DFT results

With DFT (r2SCAN), we obtain for ThBe$_2$B$_6$ (Immm, no. 71) a heat of formation of -0.2 eV/atom.
With DFT (r2SCAN), we obtain for LuThNH$_3$ (P3m1, no. 156) a heat of formation of -1.0 eV/atom.
With DFT (r2SCAN), we obtain for SrHgTl$_2$ (Cmcm, no. 63) a heat of formation of -0.4 eV/atom.
With DFT (r2SCAN), we obtain for MgHfB$_4$ (Immm, no. 71) a heat of formation of -0.6 eV/atom.
With DFT (r2SCAN), we obtain for ZrNbTlC (P-3m1) a heat of formation of -0.6 eV/atom.
With DFT (PBE), we obtain for K2Ga6Ge (P6/m) a heat of formation of 0.1 eV/atom.
Calculations on ScIn(BO$_3$)$_2$ (R-3, no. 148) with DFT (r2SCAN) yield a heat of formation of -2.8 eV/atom.
Calculations on RbLiHfTe3 (Pnma) with DFT (r2SCAN) yield a heat of formation of -1.2 eV/atom.